SrF2(111), ligand transfer F* + Al(CH3)3 → CH3* + AlF(CH3)2, which hands CH3 to a top Sr atom (originally bonded to 7 F), 1.29 nm² cell / HSE06-D3(BJ)//r2SCAN+rVV10 (remark: not checked against measurements; the ligand ends on another atom) / reaction energy (from the separated reactants to the separated products) 1.02 eV
SiOCH model surface of methylated a-SiO$_{2}$ (2.8 Si-CH$_{3}$/nm², 1.4 OH/nm²), reaction O-[C3H9Si]* + Ta(NMe2)5 → O-Ta(NMe2)4* + [C3H9Si]NMe2 (Ta(NMe2)5 = pentakis(dimethylamido)tantalum) at a full inhibitor layer of (dimethylamino)trimethylsilane (bound by SiMe3(NMe2) + H* → SiC3H9* + C2H7N; 0.7 per nm²), 1.45 nm² cell / rev-vdW-DF2//r2SCAN+rVV10 (remark: not checked against measurements; one patch of a glass that a learned potential made; the slab may have a lower form) / reaction energy (from the separated reactants to the adsorbed products) -0.41 eV
C$_{2}$H$_{5}$_ads → CH$_{3}$CH_ads + H_ads on silicon-terminated NiSi$_{2}$(111) / r2SCAN+rVV10//rev-vdW-DF2 (remark: not checked against measurements) / reaction energy (each species adsorbed separately) 1.06 eV
the reaction Ru(Me-amd)(CO)2* → Ru(Me-amd)(CO)* + CO* on Ru(10-11), Me-amd: N,N'-dimethylacetamidinate / r2SCAN+rVV10//rev-vdW-DF2 (remark: this method puts whole depositions too far uphill; close to its periodic image, so may depend on the cell's size) / reaction energy (each species adsorbed separately) -0.36 eV
W(CO)* → W* + CO* on the W(110) surface / r2SCAN+rVV10//rev-vdW-DF2 (remark: this method puts whole depositions too far uphill) / reaction energy (each species adsorbed separately) 0.00 eV
cyclo[C(CHCH$_{2}$)CHCHCHCH]* → cyclo[C(CHCH)CHCHCHCH]* + H* on Rh(111) / RPBE//rev-vdW-DF2 (remark: not checked against measurements) / reaction energy (each species adsorbed separately) 0.12 eV
COOH(ads) → CO(ads) + OH(ads) on RhSi(011) with Si termination, MnP structure type, axes b < a < c / optB88-vdW//rev-vdW-DF2 (remark: not checked against measurements) / reaction energy (each species adsorbed separately) -0.98 eV
cleavage of adsorbed CH$_{3}$C(CH$_{2}$)CH$_{2}$ into a surface-bound trimethylenemethane ligand and one hydrogen adatom on Mo(111), tmm: trimethylenemethane / rev-vdW-DF2 (remark: not checked against measurements) / reaction energy (each species adsorbed separately) -0.43 eV
dissociation of adsorbed RuCl(CO) into adsorbed RuCl and CO on the Al-terminated RuAl(100) surface / RPBE//rev-vdW-DF2 (remark: this method puts whole depositions too far uphill) / reaction energy (each species adsorbed separately) 1.01 eV
α-AlF$_{3}$(01$\bar{1}$2) + 1 AlF$_{3}$, ligand transfer F* + SiCl4 → Cl* + SiFCl3, which hands Cl to the added Al atom (originally bonded to 5 F; already with 2 Cl in place of as many F), 1.92 nm² cell / ωB97M-V//r2SCAN+rVV10 (remark: not checked against measurements; other bonds change too) / reaction energy (from the separated reactants to the adsorbed products, before desorption) -0.77 eV
amorphous SiOCN with 11% H (modelled as Si40O40N18C10H14), reaction Si-O + H2O → Si-OH + H-O of one molecule with one Si-O bond, at one 1.63 Å bond picked as typical, with the attacked Si bonded to 2 O, 1 N and 1 C, and the leaving O to 2 Si at an angle of 126° to the bond / rev-vdW-DF2 on r2SCAN+rVV10 geometries (remark: the same calculation in r2SCAN+rVV10 missed its lab check on reaction energies; the glass is a bond-switching model; the attacked bond doesn't fully break) / reaction energy (from the free gas and the empty glass, negative if favourable) 0.94 eV
cleavage of adsorbed CH$_{2}$C into CH$_{2}$* and C* at the PtSi(011) surface terminated by Si atoms (Miller indices for b < a < c) / rev-vdW-DF2 (remark: not checked against measurements; the surface itself rearranges) / reaction energy (each species adsorbed separately) 1.27 eV
TaBr$_{3}$_ads → TaBr$_{2}$_ads + Br_ads on aluminum-terminated Al$_{3}$Ta(110) / r2SCAN+rVV10//rev-vdW-DF2 (remark: this method puts whole depositions too far uphill) / reaction energy (each species adsorbed separately) -0.01 eV
otherwise hydrogen-covered (110) surface of silicon, reaction SiH2CH3* + H* → SiH2* + CH4(g) (elimination from an adsorbed fragment; the group's CH3 leaves with the other site's H) at two bonded surface atoms (Ge-SiH2CH3 and Ge-H), 1.25 nm² cell / RPBE//r2SCAN+rVV10 (remark: not checked against measurements; the path's product lies well above the lowest) / reaction energy (to the separated products) 1.26 eV / reaction energy (to the adsorbed products, before desorption) 1.35 eV / desorption energy of the gaseous product -0.09 eV
CH$_{3}$Br(ads) → CH$_{3}$(ads) + Br(ads) on TiSi(210) (Si termination, b < c < a setting) / optB88-vdW//rev-vdW-DF2 (remark: not checked against measurements) / reaction energy (each species adsorbed separately) -1.11 eV
reaction AlH(iPr-amd)* → Al(iPr-amd)* + H* on Al-terminated θ-CuAl2(001), iPr-amd: N,N'-diisopropylacetamidinate / optB88-vdW//rev-vdW-DF2 (remark: this method puts whole depositions too far uphill) / reaction energy (each species adsorbed separately) 0.45 eV
POF$_{3}$* dissociation to PF$_{3}$* + O* at the (111) surface of iridium / r2SCAN+rVV10//rev-vdW-DF2 (remark: not checked against measurements) / reaction energy (each species adsorbed separately) -0.79 eV
reaction SiHBr* → SiH* + Br* on Si-terminated ZrSi2(021) (axes c < a < b) / r2SCAN+rVV10//rev-vdW-DF2 (remark: not checked against measurements) / reaction energy (each species adsorbed separately) -0.95 eV
the reaction Mo(N(CH3)2)(NH2)* + H* → Mo(NH2)* + HN(CH3)2* on Mo/N-terminated β-Mo2N(001) / RPBE//rev-vdW-DF2 (remark: this method puts whole depositions too far uphill) / reaction energy (each species adsorbed separately) 0.93 eV
reaction Ti(CH3CH(CH2)CH3)I3* + H* → TiI3* + CH3CH(CH3)CH3* on Al-terminated γ-TiAl(110) / r2SCAN+rVV10//rev-vdW-DF2 (remark: this method puts whole depositions too far uphill; the slab's lower magnetic state isn't used) / reaction energy (each species adsorbed separately) -0.13 eV
SiH$_{2}$F* dissociation to SiHF* + H* on Ni-terminated δ-Ni$_{2}$Si(100) (cell axes ordered b < a < c) / optB88-vdW//rev-vdW-DF2 (remark: not checked against measurements) / reaction energy (each species adsorbed separately) 0.34 eV
adsorbate-free amorphous HfO$_{2}$, etch step *OH + *OH → *O + H2O(g) (H2O forming from OH and a neighbouring OH; once the site has reacted with 2 HCl), 1.19 nm² cell / HSE06-D3(BJ)//r2SCAN+rVV10 (remark: not checked against measurements; one patch of a glass that a learned potential made; the initial surface may have a lower form) / reaction energy (to the separated products) 2.07 eV / reaction energy (to the adsorbed products, before desorption) 0.92 eV
*COOH → *CO$_{2}$ + *H on t-MoSi$_{2}$(112) (tetragonal phase, Si-terminated) / optB88-vdW//rev-vdW-DF2 (remark: not checked against measurements) / reaction energy (each species adsorbed separately) -0.89 eV
CH$_{3}$CH$_{2}$OH* dissociation to CH$_{2}$CH$_{2}$OH* + H* at the (111) surface of copper / rev-vdW-DF2 (remark: not checked against measurements) / reaction energy (each species adsorbed separately) 0.79 eV